First-principles data

We ran rev-vdW-DF2 on the decomposition of surface-bound CH₃C(CH₂)CHC(CH₃)CH₂O to surface-bound CH₃C(CH)CHC(CH₃)CH₂O and hydrogen adatom on Ru(101̄1) (remark: this method missed its lab check) and found that its Ea from the adsorbed reactant is 0.41 eV.
We ran rev-vdW-DF2 on the reaction Mo(PhEt)2* → Mo(PhEt)* + PhEt* on Mo(110) precovered with 9.1 H per nm² (1.75 nm² cell, PhEt: ethylbenzene) (remark: this method missed its lab check on clean surfaces' barriers; the path may rise further; only an estimate, as no saddle converged) and found that its Ea from the adsorbed reactant is 1.24 eV.